- tetragonal ordered In2SnSe0.5S0.5 (space group I-4): r2SCAN+rVV10 energy of mixing from In2SnSe and In2SnS in the I-42d structure 1.126 meV/atom